gas-phase ion-pair formation e⁻ + Hf(NH2)2(NMe2) → Hf(NH2)2⁺ + NMe2⁻ + e⁻; CCSD(T)//ωB97X-D3(BJ) (remark: not checked against measurements); thermochemical threshold energy at 0 K 9.70 eV